First-principles data

Task: estimate the LAK on r2SCAN geometries result for an O atom (bonded to 2 In and 1 Zn; 2.69 Å from the defect) at an O vacancy holding two H (charge 0; as two H on metals; the missing O was bonded to 1 In and 2 Zn; nearest metals Zn at 2.0 Å, In at 2.1 Å, Zn at 2.3 Å, In at 3.4 Å and In at 3.4 Å) in amorphous In-Zn-O with In:Zn = 2:1 (remark: such values missed their lab check; a learned potential made the glass).
Answer: quadrupole coupling C_Q of ¹⁷O 4.98 MHz

Task: estimate the DFT-r2SCAN result for an O atom (bonded to 2 Ga and 1 Zn; 3.05 Å from the defect) at an O vacancy holding two H (charge +2; as one H on metal and a hydroxyl; the missing O was bonded to 3 Ga; nearest metals Ga at 1.8 Å, Ga at 1.8 Å, Ga at 2.5 Å, Ga at 3.3 Å and Ga at 3.4 Å) in amorphous Ga-Zn oxide (Ga:Zn = 5:1) (remark: such values missed their lab check; a learned potential made the glass).
Answer: quadrupole coupling C_Q of ¹⁷O 5.33 MHz and field-gradient asymmetry η 0.71

Task: estimate the HSE06 on r2SCAN geometries result for an O atom (bonded to 2 In and 2 Zn; 3.56 Å from the defect) (the higher in coupling of 2 such) at an O vacancy (charge +2; the missing O was bonded to 1 In and 2 Zn; nearest metals Zn at 2.0 Å, Zn at 2.1 Å, In at 2.2 Å, Zn at 3.4 Å and Zn at 3.6 Å) in amorphous In-Zn-O with In:Zn = 1:1 (remark: such values missed their lab check; a learned potential made the glass; the sign means little, as η is near 1).
Answer: quadrupole coupling C_Q of ¹⁷O 2.76 MHz

Task: estimate the DFT-r2SCAN result for an O atom (bonded to 2 In and 2 Zn; 2.58 Å from the defect) at an O vacancy holding one H (charge -1; as H on metal; the missing O was bonded to 3 In and 1 Zn; nearest metals In at 2.0 Å, In at 2.1 Å, Zn at 2.4 Å, Zn at 3.2 Å and Zn at 3.2 Å) in amorphous mixed oxide of indium, gallium and zinc in the atomic proportions 2:1:3 (remark: such values missed their lab check; a learned potential made the glass; it may ionize in a larger cell; metals trap two of the electrons, and in HSE06 such forms are almost never as stable as charge +1; includes a lasting rearrangement of the glass).
Answer: quadrupole coupling C_Q of ¹⁷O -3.61 MHz and field-gradient asymmetry η 0.56